Compound	System	Method	Remark	Result
a-InZnO (In:Zn = 2:1)	In atom (neighbours O at 2.13, 2.16, 2.18, 2.27, 2.28 and 2.31 Å; nearest metal Zn at 3.08 Å; 5.89 Å from the defect) at an O vacancy (charge +1; the missing O was bonded to 2 In and 1 Zn; nearest metals Zn at 2.0 Å, In at 2.0 Å, In at 2.0 Å, In at 3.6 Å and Zn at 3.6 Å)	LAK on r²SCAN geometries	a learned potential made the glass; the structure isn't a minimum in HSE06; it may ionize in a larger cell; this form is never the stable one in HSE06	s-like net spin within the atom's PAW radius 0.002 electrons; p component of the local spin magnetization in the PAW sphere 0.001 electrons; on-site d spin population (PAW sphere) 0.001 electrons
amorphous InGaZnO4	Zn atom (neighbours O at 1.94, 1.98 and 2.06 Å; H at 1.72 and 1.74 Å; nearest metal Zn at 2.71 Å; 1.72 Å from the defect) at an O vacancy holding two H (charge +1; as two H on metals; the missing O was bonded to 1 Ga and 3 Zn; nearest metals Zn at 1.8 Å, Zn at 1.9 Å, Zn at 2.6 Å, Ga at 3.1 Å and In at 3.4 Å)	LAK on r²SCAN geometries	a learned potential made the glass; the structure isn't a minimum in HSE06; this form is never the stable one in HSE06	s-like net spin within the atom's PAW radius -0.012 electrons; p component of the local spin magnetization in the PAW sphere -0.004 electrons; on-site d spin population (PAW sphere) 0.080 electrons
a-GaZnO (Ga:Zn = 5:1)	Ga atom (neighbours O at 1.84, 1.86 and 1.97 Å; nearest metal Zn at 3.02 Å; 1.81 Å from the defect) with the most spin in its sphere at an O vacancy (charge +1; the missing O was bonded to 2 Ga and 1 Zn; nearest metals Ga at 1.8 Å, Zn at 2.0 Å, Ga at 2.7 Å, Ga at 3.2 Å and Ga at 3.7 Å)	HSE06 on r²SCAN geometries	a learned potential made the glass; this form is never the stable one in HSE06	s-like net spin within the atom's PAW radius 0.137 electrons; p component of the local spin magnetization in the PAW sphere 0.110 electrons; on-site d spin population (PAW sphere) 0.005 electrons
a-InZnO (In:Zn = 5:1)	Zn atom (neighbours O at 1.98, 1.99, 2.09, 2.10 and 2.11 Å; nearest metal Zn at 2.86 Å; 4.25 Å from the defect) at an O vacancy holding two H (charge +1; as two H on metals; the missing O was bonded to 3 In; nearest metals In at 2.1 Å, In at 2.1 Å, In at 2.2 Å, Zn at 3.3 Å and Zn at 3.4 Å)	LAK on r²SCAN geometries	a learned potential made the glass; the structure isn't a minimum in HSE06; this form is never the stable one in HSE06	s-like net spin within the atom's PAW radius -0.005 electrons; p component of the local spin magnetization in the PAW sphere 0.000 electrons; on-site d spin population (PAW sphere) 0.033 electrons
a-GaZnO (Ga:Zn = 1:2)	Zn atom (neighbours O at 1.93, 1.97, 2.07 and 2.07 Å; nearest metal Ga at 2.87 Å; 1.84 Å from the defect) at an O vacancy (charge +1; the missing O was bonded to 2 Ga and 1 Zn; nearest metals Zn at 1.8 Å, Ga at 1.9 Å, Ga at 2.3 Å, Zn at 2.8 Å and Ga at 3.4 Å)	r2SCAN	a learned potential made the glass; it may ionize in a larger cell; this form is never the stable one in HSE06	s-like net spin within the atom's PAW radius 0.008 electrons; p component of the local spin magnetization in the PAW sphere 0.006 electrons; on-site d spin population (PAW sphere) 0.008 electrons
amorphous Ga2O3 (a-Ga2O3)	O atom (neighbours Ga at 1.86 Å (which has 4 O), Ga at 1.95 Å (5 O), Ga at 2.15 Å (5 O); 2.62 Å from the defect) at an O vacancy holding one H (charge 0; as H on metal; the missing O was bonded to 3 Ga; nearest metals Ga at 1.2 Å, Ga at 1.8 Å, Ga at 2.5 Å, Ga at 3.1 Å and Ga at 3.2 Å)	r2SCAN	a learned potential made the glass; this form is never the stable one in HSE06	s-like net spin within the atom's PAW radius 0.006 electrons; p component of the local spin magnetization in the PAW sphere 0.073 electrons
amorphous In-Ga-Zn oxide (In:Ga:Zn = 4:2:3)	Zn atom (neighbours O at 1.97, 1.98, 2.15 and 2.20 Å; nearest metal In at 3.06 Å; 2.03 Å from the defect) at an O vacancy (charge +1; the missing O was bonded to 3 In and 1 Zn; nearest metals Zn at 2.0 Å, In at 2.1 Å, In at 2.6 Å, In at 3.1 Å and Zn at 3.6 Å)	LAK on r²SCAN geometries	a learned potential made the glass; it may ionize in a larger cell; this form is never the stable one in HSE06	s-like net spin within the atom's PAW radius 0.016 electrons; p component of the local spin magnetization in the PAW sphere 0.010 electrons; on-site d spin population (PAW sphere) 0.004 electrons
a-GaZnO (Ga:Zn = 1:5)	Zn atom (neighbours O at 1.94, 1.94 and 2.00 Å; nearest metal Ga at 2.96 Å; 1.93 Å from the defect) at an O vacancy (charge +1; the missing O was bonded to 1 Ga and 2 Zn; nearest metals Ga at 1.8 Å, Zn at 1.9 Å, Zn at 2.6 Å, Zn at 2.8 Å and Zn at 2.9 Å)	HSE06 on r²SCAN geometries	a learned potential made the glass; this form is never the stable one in HSE06	s-like net spin within the atom's PAW radius 0.019 electrons; p component of the local spin magnetization in the PAW sphere 0.031 electrons; on-site d spin population (PAW sphere) 0.012 electrons
a-InGaZnO (In:Ga:Zn = 3:2:1)	In atom (neighbours O at 2.00, 2.12, 2.16 and 2.19 Å; nearest metal Ga at 2.83 Å; 1.94 Å from the defect) at an O vacancy (charge +1; the missing O was bonded to 3 In and 1 Ga; nearest metals Ga at 1.5 Å, In at 1.9 Å, In at 2.3 Å, In at 2.9 Å and Ga at 3.7 Å)	HSE06 on r²SCAN geometries	a learned potential made the glass; this form is never the stable one in HSE06	s-like net spin within the atom's PAW radius 0.032 electrons; p component of the local spin magnetization in the PAW sphere 0.045 electrons; on-site d spin population (PAW sphere) 0.017 electrons
amorphous In-Ga-Zn oxide (In:Ga:Zn = 1:4:1)	Ga atom (neighbours O at 1.87, 1.88, 1.89, 1.99 and 2.12 Å; nearest metal Zn at 2.88 Å; 2.62 Å from the defect) at interstitial H (charge 0; as H on metal; nearest metals Zn at 2.0 Å, Ga at 2.1 Å, Ga at 2.6 Å, Ga at 2.9 Å and Ga at 3.2 Å)	r2SCAN	a learned potential made the glass; this form is never the stable one in HSE06	s-like net spin within the atom's PAW radius -0.002 electrons; p component of the local spin magnetization in the PAW sphere -0.003 electrons; on-site d spin population (PAW sphere) 0.000 electrons
a-InGaZnO (In:Ga:Zn = 2:3:1)	O atom (neighbours Ga at 1.89 Å (which has 4 O), In at 2.22 Å (4 O), In at 2.27 Å (5 O), In at 2.41 Å (5 O); 3.0 Å from the defect) at an O vacancy (charge +1; the missing O was bonded to 3 In; nearest metals In at 2.0 Å, In at 2.1 Å, In at 2.5 Å, Zn at 3.4 Å and Ga at 3.5 Å)	r2SCAN	a learned potential made the glass; this form is never the stable one in HSE06	s-like net spin within the atom's PAW radius 0.010 electrons; p component of the local spin magnetization in the PAW sphere 0.067 electrons
a-InGaZnO (In:Ga:Zn = 1:1:2)	In atom (neighbours O at 2.10, 2.10, 2.27 and 2.32 Å; nearest metal Zn at 2.84 Å; 1.92 Å from the defect) with the most spin in its sphere at an O vacancy (charge +1; the missing O was bonded to 1 In and 3 Zn; nearest metals Zn at 1.9 Å, In at 1.9 Å, Zn at 2.3 Å, Zn at 2.5 Å and Zn at 3.5 Å)	LAK on r²SCAN geometries	a learned potential made the glass; this form is never the stable one in HSE06	s-like net spin within the atom's PAW radius 0.114 electrons; p component of the local spin magnetization in the PAW sphere 0.083 electrons; on-site d spin population (PAW sphere) 0.004 electrons
amorphous Ga-Zn oxide (Ga:Zn = 2:1)	Ga atom (neighbours O at 1.83, 1.85 and 1.89 Å; H at 2.00 Å; nearest metal Ga at 3.06 Å; 1.64 Å from the defect) at an O vacancy holding one H (charge 0; as H on metal; the missing O was bonded to 3 Ga; nearest metals Ga at 1.6 Å, Ga at 2.1 Å, Ga at 2.1 Å, Zn at 3.4 Å and Ga at 3.5 Å)	HSE06 on r²SCAN geometries	a learned potential made the glass; this form is never the stable one in HSE06	s-like net spin within the atom's PAW radius 0.056 electrons; p component of the local spin magnetization in the PAW sphere 0.062 electrons; on-site d spin population (PAW sphere) 0.010 electrons
a-InGaZnO (In:Ga:Zn = 3:1:1)	In atom (neighbours O at 2.09, 2.10, 2.16, 2.17 and 2.17 Å; nearest metal In at 3.22 Å; 2.23 Å from the defect) at an O vacancy (charge +1; the missing O was bonded to 2 In and 1 Ga; nearest metals Ga at 1.9 Å, In at 2.2 Å, In at 2.6 Å, In at 3.5 Å and In at 3.7 Å)	HSE06 on r²SCAN geometries	a learned potential made the glass; it may ionize in a larger cell; this form is never the stable one in HSE06	s-like net spin within the atom's PAW radius 0.009 electrons; p component of the local spin magnetization in the PAW sphere 0.006 electrons; on-site d spin population (PAW sphere) 0.004 electrons
a-InGaO (In:Ga = 1:5)	Ga atom (neighbours O at 1.81, 1.88, 1.90 and 1.91 Å; H at 2.17 Å; nearest metal Ga at 2.90 Å; 2.17 Å from the defect) at interstitial H (charge 0; as H on metal; nearest metals Ga at 2.1 Å, Ga at 2.2 Å, Ga at 2.9 Å, Ga at 2.9 Å and In at 3.1 Å)	HSE06 on r²SCAN geometries	a learned potential made the glass; the structure isn't a minimum in HSE06; this form is never the stable one in HSE06	s-like net spin within the atom's PAW radius -0.005 electrons; p component of the local spin magnetization in the PAW sphere -0.003 electrons; on-site d spin population (PAW sphere) 0.009 electrons
a-InGaO (In:Ga = 1:1)	In atom (neighbours O at 2.07, 2.10, 2.12 and 2.17 Å; nearest metal Ga at 2.99 Å; 2.06 Å from the defect) with the most spin in its sphere at an O vacancy (charge +1; the missing O was bonded to 3 In and 1 Ga; nearest metals In at 2.1 Å, In at 2.2 Å, In at 2.5 Å, Ga at 3.2 Å and Ga at 3.2 Å)	LAK on r²SCAN geometries	a learned potential made the glass; this form is never the stable one in HSE06	s-like net spin within the atom's PAW radius 0.072 electrons; p component of the local spin magnetization in the PAW sphere 0.065 electrons; on-site d spin population (PAW sphere) 0.006 electrons
a-GaZnO (Ga:Zn = 1:1)	O atom (neighbours Ga at 1.83 Å (which has 2 O), Ga at 1.86 Å (4 O), Ga at 1.93 Å (5 O); 2.95 Å from the defect) at an O vacancy holding one H (charge 0; as H on metal; the missing O was bonded to 2 Ga and 1 Zn; nearest metals Ga at 1.6 Å, Ga at 1.9 Å, Zn at 2.5 Å, Zn at 3.0 Å and Zn at 3.3 Å)	LAK on r²SCAN geometries	a learned potential made the glass; this form is never the stable one in HSE06	s-like net spin within the atom's PAW radius 0.005 electrons; p component of the local spin magnetization in the PAW sphere 0.065 electrons
a-InGaZnO (In:Ga:Zn = 1:2:1)	In atom (neighbours O at 2.12, 2.15, 2.17 and 2.27 Å; nearest metal Zn at 3.16 Å; 1.84 Å from the defect) with the most spin in its sphere at an O vacancy (charge +1; the missing O was bonded to 1 In and 2 Zn; nearest metals Zn at 1.8 Å, In at 1.8 Å, Zn at 1.9 Å, Ga at 3.5 Å and Ga at 3.7 Å)	HSE06 on r²SCAN geometries	a learned potential made the glass; this form is never the stable one in HSE06	s-like net spin within the atom's PAW radius 0.157 electrons; p component of the local spin magnetization in the PAW sphere 0.068 electrons; on-site d spin population (PAW sphere) 0.008 electrons
a-InGaZnO (In:Ga:Zn = 1:3:6)	O atom (neighbours Ga at 1.87 Å (which has 4 O), Ga at 1.97 Å (5 O), Ga at 2.01 Å (5 O); 3.34 Å from the defect) at an O vacancy (charge +1; the missing O was bonded to 1 In, 1 Ga and 2 Zn; nearest metals Zn at 1.8 Å, Zn at 1.9 Å, Ga at 2.3 Å, In at 2.5 Å and Zn at 2.8 Å)	r2SCAN	a learned potential made the glass; this form is never the stable one in HSE06	s-like net spin within the atom's PAW radius 0.005 electrons; p component of the local spin magnetization in the PAW sphere 0.037 electrons
amorphous In-Ga-Zn oxide (In:Ga:Zn = 2:1:1)	O atom (neighbours Zn at 1.98 Å (which has 5 O), In at 2.07 Å (6 O), In at 2.08 Å (4 O); 2.6 Å from the defect) at an O vacancy holding one H (charge 0; as H on metal; the missing O was bonded to 3 In and 1 Zn; nearest metals Ga at 1.7 Å, In at 1.8 Å, In at 2.3 Å, Zn at 2.9 Å and In at 3.6 Å)	LAK on r²SCAN geometries	a learned potential made the glass; this form is never the stable one in HSE06	s-like net spin within the atom's PAW radius 0.006 electrons; p component of the local spin magnetization in the PAW sphere 0.063 electrons
a-InGaZnO (In:Ga:Zn = 1:3:2)	O atom (neighbours Ga at 1.83 Å (which has 3 O), Ga at 1.83 Å (4 O), In at 2.19 Å (5 O); 3.41 Å from the defect) at an O vacancy holding one H (charge 0; as H on metal; the missing O was bonded to 1 In and 2 Ga; nearest metals Ga at 1.6 Å, Ga at 1.9 Å, In at 2.5 Å, Zn at 3.3 Å and In at 3.5 Å)	r2SCAN	a learned potential made the glass; it may ionize in a larger cell; this form is never the stable one in HSE06	s-like net spin within the atom's PAW radius 0.005 electrons; p component of the local spin magnetization in the PAW sphere 0.049 electrons
a-InZnO (In:Zn = 1:3)	In atom (neighbours O at 2.08, 2.12, 2.14, 2.19 and 2.28 Å; nearest metal Zn at 3.06 Å; 5.3 Å from the defect) at an O vacancy (charge +1; the missing O was bonded to 2 In and 2 Zn; nearest metals In at 2.0 Å, Zn at 2.4 Å, In at 2.5 Å, Zn at 2.7 Å and Zn at 2.8 Å)	LAK on r²SCAN geometries	a learned potential made the glass; it may ionize in a larger cell; this form is never the stable one in HSE06	s-like net spin within the atom's PAW radius 0.005 electrons; p component of the local spin magnetization in the PAW sphere 0.002 electrons; on-site d spin population (PAW sphere) 0.000 electrons